* Mn2FeB2 [Cmmm], (041) surface: r2SCAN meta-GGA E_surf 2.74 J m-2